1. Sc6SbAs3Se2 (C2): DFT-PBEsol B0 87 GPa
2. CdIr2Ba (R-3m): PET-OMat-S (machine-learned potential) B0 75 GPa
3. RuTiAl (I4mm): DFT-PBEsol B0 175 GPa
4. AuRbS2 (P4/mbm): BEEF-vdW B0 23 GPa
5. Zn3Au2Rh (P4/mmm): MACE-MPA-0 (machine-learned potential) B0 129 GPa
6. Ba4As2HBr (R-3m): DFT-PBEsol B0 20 GPa
7. AlY2ScO6 (C2/m): MACE-MPA-0 (machine-learned potential) B0 164 GPa
8. Sb2OSe2 (C2/m): HSE06+D3(BJ) B0 37 GPa
9. Au2AgTa3 (C2/m): hybrid DFT (HSE06) B0 196 GPa
10. HfSrF6 (Fm-3m): DFT-PBEsol B0 52 GPa
11. Ca2AuO2Br (R-3m): BLYP B0 57 GPa
12. AlInO3 (R-3): PET-OMat-S (machine-learned potential) B0 183 GPa
13. vacancy-ordered double perovskite PbCs2Cl6: DFT-PBEsol B0 11 GPa
14. CoMo2Ti3 (P4/mmm): PET-OMat-S (machine-learned potential) B0 167 GPa
15. LaSiAl3 (I4mm): DFT-PBEsol B0 81 GPa
16. SnCdAgCuS2Te2 (C2): rev-vdW-DF2 B0 47 GPa